Calculated properties

Compound; System; Method; Remark; E_IS − E(site⁰) − E(H2O, gas) [eV]
regular Al-Sn bond near the interface of amorphous Al2O3 on SnO(001); 0.7 Å into the SnO from interface 1, total charge 0, reaction: Al-Sn + H2O → Al-OH + H-Sn; HSE06+D3(BJ); "one path at one site in one model; an end point may not be fully relaxed; the reactants have a lower arrangement; not checked against measurements"; -0.49